| formula | space group | case | method | remark | result | measured |
|---|---|---|---|---|---|---|
| LaIrSi3 | I4mm | Ag substitutional on Ir, 1 of 5 replaced | r2SCAN | - | substitution energy 2.88 eV | - |
| Cr5NbC6 | Pmmm | - | PBEsol | doubtful | magnetic moment per atom 0.40 μB/atom | - |
| InAl4As4Sb | Imm2 | (010) surface, 6.2 Å film | MACE-MPA-0 (machine-learned potential) | - | surface energy γ 0.55 J/m2 | - |
| Si7Ge | Cm | neutral vacant Ge site, Ge-rich case, periodic cell with 32 atoms | r2SCAN | doubtful: the cell, or its vacuum, may be too small for this result | E_f 3.04 eV | - |
| GaSc3O6 | R3 | - | SevenNet-l3i5 (machine-learned potential) | - | formation energy -3.07 eV/atom | - |
| IrInBi | F-43m | (110) surface, slab thickness = 4.6 Å | LDA | - | surface energy γ 0.94 J/m2 | - |
| wurtzite ZnSe | P6_3mc | - | HSE06+D3(BJ) | - | calculated lowest direct bandgap 2.489 eV | band gap = 2.8 eV (wurtzite, 300 K, direct) |
| Ta3Nb2C5 | C2/m | neutral vacant Nb site, 30-atom simulation cell | PBE | - | D(E) averaged from about 0.4 eV below to about 0.4 eV above E_F 0.270 states/eV per atom | - |
| Ge5S2Te3 | Cm | Al substitutional on Ge (site 5 of 5), 6.67% Al doping | SCAN | - | calculated largest gap near E_F 0.231 eV; calculated energy gap between occupied and unoccupied states 0.000 eV | - |
| SnGeO4 | Cmmm | (100) surface, slab thickness = 6.5 Å | LDA | - | conduction band minimum below the vacuum level 7.70 eV | - |
| Pb2HfTiO6 | Pmm2 | - | HSE06 | - | calculated largest gap near E_F 3.459 eV; calculated energy gap between occupied and unoccupied states 3.459 eV | - |
| MgSn3O4 | I4mm | - | MACE-MPA-0+D3(BJ) (machine-learned potential) | without LO-TO splitting | highest Γ-point phonon frequency 534 cm^-1 | - |